First-principles data

| Crystal | Case | Method | Result |
|---|---|---|---|
| gaseous C2H5I⁻ | doublet, in loosely held pieces, anion of: iodoethane | ωB97X-D3(BJ) | Hirshfeld charge q(I) -0.88 e; I Hirshfeld spin population 0.00 |
| gaseous ICl3 | name: iodine trichloride | ωB97X-D3(BJ) | Hirshfeld charge q(I) 0.52 e; minimum Hirshfeld charge on a single Cl atom -0.25 e; highest q_Hirshfeld among the Cl atoms -0.02 e |
| gaseous IF7⁺ | doublet, in loosely held pieces, cation of: iodine heptafluoride | ωB97X-D3(BJ) | Hirshfeld charge q(I) 1.17 e; minimum Hirshfeld charge on a single F atom -0.03 e; highest q_Hirshfeld among the F atoms 0.02 e; I Hirshfeld spin population 0.00; lowest spin population on an individual fluorine atom from Hirshfeld analysis 0.00; highest fluorine atomic spin population (Hirshfeld) 1 |
| gaseous ICl3⁺ | doublet, rearranged, cation of: iodine trichloride | ωB97X-D3(BJ) | Hirshfeld charge q(I) 0.61 e; minimum Hirshfeld charge on a single Cl atom 0.11 e; highest q_Hirshfeld among the Cl atoms 0.16 e; I Hirshfeld spin population 0.71; lowest spin population on an individual chlorine atom from Hirshfeld analysis 0.00; highest chlorine atomic spin population (Hirshfeld) 0.26 |
| gaseous IF5⁻ | doublet, anion of: iodine pentafluoride | ωB97X-D3(BJ) | Hirshfeld charge q(I) 0.68 e; minimum Hirshfeld charge on a single F atom -0.39 e; highest q_Hirshfeld among the F atoms -0.32 e; I Hirshfeld spin population 0.48; lowest spin population on an individual fluorine atom from Hirshfeld analysis 0.04; highest fluorine atomic spin population (Hirshfeld) 0.35 |
| gaseous ICN⁺ | doublet, cation of: cyanogen iodide | ωB97X-D3(BJ) | Hirshfeld charge q(I) 0.89 e; Hirshfeld charge q(C) 0.09 e; Hirshfeld charge q(N) 0.02 e; I Hirshfeld spin population 0.71; C Hirshfeld spin population -0.01; N Hirshfeld spin population 0.30 |
| gaseous IF2⁻ | singlet, anion of: iodine difluoride | ωB97X-D3(BJ) | Hirshfeld charge q(I) -0.13 e; Hirshfeld partial charge on each fluorine atom -0.44 e |